Computed values

According to r2SCAN with HSE06 band edges, the TiSi/BeTe(110) interface (remark: this method failed a lab check: a barrier's change between two contacts on one III–V crystal; this method failed a lab check: a barrier's change between two nitrides or other such compounds on Si or Ge) has an n-type Schottky barrier of 1.42 eV and a p-type Schottky barrier of 0.992 eV.

At the r2SCAN+rVV10 level, hexagonal BN(0001)/tetragonal ZnGeP$_{2}$(110) shows an ideal work of separation of 0.269 J/m2, a shortest interatomic distance across the interface of 3.30 Å and an interface dipole of -0.264 eV.

At the r²SCAN level, Sb on CdS(000-1) shows an energy per unit interface area of 0.470 J/m2.

According to r2SCAN+rVV10, TaN(10$\bar{1}$0) [P$\bar{6}$m2]/rhombohedral InGaZnO$_{4}$(11$\bar{2}$0) has a shortest interatomic distance across the interface of 1.91 Å and an interface dipole of 1.06 eV.

At the r2SCAN+rVV10 with HSE06 band edges level, a film of orthorhombic PtGe(011) on orthorhombic BeSiN$_{2}$(100) (remark: this method failed a lab check: a barrier's change between two metals on one substrate) shows an n-type Schottky barrier of 3.77 eV and a p-type Schottky barrier of 2.73 eV.

At the r2SCAN+rVV10 with HSE06 band edges level, a film of Cu3Au-type VIr$_{3}$(100) on cubic pyrochlore Ca$_{2}$Ta$_{2}$O$_{7}$(100) (remark: this method failed a lab check: a barrier's change between two metals on one substrate) shows an n-type Schottky barrier of 1.89 eV and a p-type Schottky barrier of 1.83 eV.

At the r2SCAN+rVV10 with HSE06 band edges level, monolayer GeSe on Pd(111) (remark: the sheet didn't stay whole; this method failed a lab check: a barrier's change between two contacts, against spectra) shows an n-type Schottky barrier of 0.877 eV and a p-type Schottky barrier of 0.993 eV.

According to r2SCAN+rVV10, orthorhombic Pt$_{3}$Ge$_{2}$(001)/cubic PbS(111) has a shortest interatomic distance across the interface of 2.22 Å and an interface dipole of 1.05 eV.

At the r2SCAN+rVV10 level, CuZn(110) deposited on TiO$_{2}$(101) (anatase structure) (remark: this method failed a lab check: a work of adhesion's change between two substrates) shows an ideal work of separation of 0.760 J/m2, an adhesion energy W$_{ad}$ (capped at twice the metal's surface energy) of 0.757 J/m2 and a contact angle (CA) of 122 deg.

According to r2SCAN+rVV10, F-43m GaP(100) on P21/c Bi2O3(10-1) has an ideal work of separation of 0.921 J/m2, a shortest interatomic distance across the interface of 1.81 Å and an interface dipole of 1.05 eV.

At the r2SCAN+rVV10 level, tetragonal Ca$_{3}$BN$_{3}$(110)/wurtzite-derived Zn$_{2}$PN$_{3}$(100) shows an ideal work of separation of 1.58 J/m2, a shortest interatomic distance across the interface of 2.05 Å and an interface dipole of -1.98 eV.

At the r2SCAN+rVV10 level, MgCu2-type YNi$_{2}$(111)/MgCu2-type ScNi$_{2}$(111) shows a shortest interatomic distance across the interface of 2.38 Å.

At the r2SCAN+rVV10 level, orthorhombic RuAs$_{2}$(001)/tetragonal CuGaSe$_{2}$(101) shows an ideal work of separation of 1.23 J/m2, a shortest interatomic distance across the interface of 2.36 Å and an interface dipole of 0.0111 eV.

At the r2SCAN+rVV10 level, P4mm PbTiO3(210) on R-3 Ba2BiSbO6(01-12) shows a shortest interatomic distance across the interface of 1.81 Å.

At the r2SCAN+rVV10 level, tetragonal Zn$_{3}$P$_{2}$(100)/orthorhombic perovskite BaTiO$_{3}$(010), coincidence cell 2 shows an ideal work of separation of 1.12 J/m2, a shortest interatomic distance across the interface of 1.96 Å and an interface dipole of 1.40 eV.

According to r2SCAN+rVV10 with HSE06 band edges, a Sb$_{2}$Te$_{3}$/GaTe van der Waals heterostructure has an E$_{c}$(Sb$_{2}$Te$_{3}$) - E$_{c}$(GaTe) of -0.888 eV.